Ca2Pd7In12 (P-6); DFT-r2SCAN; average net Bader charge per Ca atom: 1.45 e; average net Bader charge per Pd atom: -0.91 e; average net Bader charge per In atom: 0.29 e
tetragonal Sr4Sn3O10 (I4/mmm, No. 139); DFT-r2SCAN; average net Bader charge per Sr atom: 1.62 e; average net Bader charge per Sn atom: 2.61 e; average net Bader charge per O atom: -1.43 e
SiO2 (I-4); DFT-r2SCAN; average net Bader charge per Si atom: 3.37 e; average net Bader charge per O atom: -1.68 e
tetragonal Pd6InAs (P4/mmm, No. 123); DFT-r2SCAN; average net Bader charge per Pd atom: -0.17 e; average net Bader charge per In atom: 0.84 e; average net Bader charge per As atom: 0.20 e
trigonal AcZnIO6 (P312, No. 149); DFT-r2SCAN; average net Bader charge per Zn atom: 1.39 e; average net Bader charge per Ac atom: 2.44 e; average net Bader charge per I atom: 3.66 e; average net Bader charge per O atom: -1.25 e
hexagonal SrPt4Ga6 (P-6m2, No. 187); DFT-r2SCAN; average net Bader charge per Sr atom: 1.42 e; average net Bader charge per Pt atom: -1.24 e; average net Bader charge per Ga atom: 0.59 e
tetragonal BaPd2SnSe4 (I-42m, No. 121); r²SCAN+rVV10; average net Bader charge per Ba atom: 1.46 e; average net Bader charge per Pd atom: 0.08 e; average net Bader charge per Sn atom: 1.16 e; average net Bader charge per Se atom: -0.70 e
tetragonal Sr2Ni4Ga3Sn (P-4m2, No. 115); DFT-r2SCAN; average net Bader charge per Sr atom: 1.36 e; average net Bader charge per Ni atom: -0.58 e; average net Bader charge per Ga atom: -0.12 e; average net Bader charge per Sn atom: -0.06 e
orthorhombic In2CrS4 (Imma, No. 74); DFT-r2SCAN; average net Bader charge per In atom: 1.38 e; average net Bader charge per Cr atom: 1.29 e; average net Bader charge per S atom: -1.01 e
orthorhombic ZrTi2Au (Ama2, No. 40); DFT-r2SCAN; average net Bader charge per Zr atom: 0.79 e; average net Bader charge per Ti atom: 0.84 e; average net Bader charge per Au atom: -2.46 e
tetragonal Sm10Au3As8O10 (I4/m, No. 87); DFT-r2SCAN; average net Bader charge per Sm atom: 2.06 e; average net Bader charge per Au atom: -0.53 e; average net Bader charge per As atom: -0.62 e; average net Bader charge per O atom: -1.40 e
MgC2O4·2H2O (Fddd); r²SCAN+rVV10; average net Bader charge per Mg atom: 1.78 e; average net Bader charge per H atom: 0.64 e; average net Bader charge per C atom: 1.75 e; average net Bader charge per O atom: -1.31 e
cubic CrFe4Pt (F-43m, No. 216); DFT-r2SCAN; average net Bader charge per Cr atom: 0.83 e; average net Bader charge per Fe atom: 0.08 e; average net Bader charge per Pt atom: -1.17 e
orthorhombic La2CoRh (Amm2, No. 38); DFT-r2SCAN; average net Bader charge per La atom: 1.19 e; average net Bader charge per Co atom: -0.90 e; average net Bader charge per Rh atom: -1.47 e
orthorhombic Y3BiSb2 (Immm, No. 71); r²SCAN+rVV10; average net Bader charge per Y atom: 1.73 e; average net Bader charge per Bi atom: -1.66 e; average net Bader charge per Sb atom: -1.76 e
orthorhombic BaCaAuSi3 (Fmmm, No. 69); DFT-r2SCAN; average net Bader charge per Ba atom: 1.26 e; average net Bader charge per Ca atom: 1.43 e; average net Bader charge per Au atom: -1.23 e; average net Bader charge per Si atom: -0.49 e
monoclinic CrP3O9 (Cc, No. 9); r²SCAN+U; average net Bader charge per Cr atom: 2.05 e; average net Bader charge per P atom: 3.91 e; average net Bader charge per O atom: -1.53 e
tetragonal Ti2FeRh (P4/mmm, No. 123); DFT-r2SCAN; average net Bader charge per Ti atom: 1.35 e; average net Bader charge per Fe atom: -0.95 e; average net Bader charge per Rh atom: -1.74 e
tetragonal CaRhIrGe2 (I-4m2, No. 119); DFT-r2SCAN; average net Bader charge per Ca atom: 1.44 e; average net Bader charge per Rh atom: -0.56 e; average net Bader charge per Ir atom: -0.95 e; average net Bader charge per Ge atom: 0.03 e
tetragonal Ti3InAl2 (P4/mmm, No. 123); DFT-r2SCAN; average net Bader charge per Ti atom: 0.77 e; average net Bader charge per In atom: -0.78 e; average net Bader charge per Al atom: -0.76 e
hexagonal ordered Mg0.5Zn4.5Cu (P6/mmm, No. 191); DFT-r2SCAN; average net Bader charge per Mg atom: 1.56 e; average net Bader charge per Cu atom: -0.29 e; average net Bader charge per Zn atom: -0.11 e
orthorhombic Ca3Zn9Ga2 (Immm, No. 71); DFT-r2SCAN; average net Bader charge per Ca atom: 1.36 e; average net Bader charge per Zn atom: -0.37 e; average net Bader charge per Ga atom: -0.37 e
orthorhombic Nb3N (Pnma, No. 62); DFT-r2SCAN; average net Bader charge per Nb atom: 0.59 e; average net Bader charge per N atom: -1.78 e
monoclinic Sr3Pa2ZrN6 (C2/m, No. 12); DFT-r2SCAN; average net Bader charge per Sr atom: 1.33 e; average net Bader charge per Pa atom: 2.36 e; average net Bader charge per Zr atom: 2.15 e; average net Bader charge per N atom: -1.81 e
orthorhombic Hf2P (Pnnm, No. 58); DFT-r2SCAN; average net Bader charge per Hf atom: 0.98 e; average net Bader charge per P atom: -1.96 e
monoclinic Ta2Nb2In (C2/m, No. 12); DFT-r2SCAN; average net Bader charge per Ta atom: 0.06 e; average net Bader charge per Nb atom: 0.20 e; average net Bader charge per In atom: -0.53 e
tetragonal Sr4GaBi4 (P4_2/nmc, No. 137); r²SCAN+rVV10; average net Bader charge per Sr atom: 1.39 e; average net Bader charge per Ga atom: -0.03 e; average net Bader charge per Bi atom: -1.38 e
cubic RaTiO3 (Pm-3m, No. 221); DFT-r2SCAN; average net Bader charge per Ra atom: 1.61 e; average net Bader charge per Ti atom: 2.31 e; average net Bader charge per O atom: -1.31 e
tetragonal HfNb2Si2 (P4/mbm, No. 127); DFT-r2SCAN; average net Bader charge per Hf atom: 1.20 e; average net Bader charge per Nb atom: 0.66 e; average net Bader charge per Si atom: -1.26 e
trigonal CsNaNpBr6 (P-31c, No. 163); r²SCAN+U; average net Bader charge per Cs atom: 0.89 e; average net Bader charge per Na atom: 0.88 e; average net Bader charge per Np atom: 2.20 e; average net Bader charge per Br atom: -0.66 e
monoclinic LaPd9Zn3 (C2/m, No. 12); DFT-r2SCAN; average net Bader charge per La atom: 1.67 e; average net Bader charge per Pd atom: -0.32 e; average net Bader charge per Zn atom: 0.41 e
trigonal KPtAgH6 (P312, No. 149); DFT-r2SCAN; average net Bader charge per K atom: 0.85 e; average net Bader charge per Pt atom: 0.15 e; average net Bader charge per Ag atom: 0.41 e; average net Bader charge per H atom: -0.24 e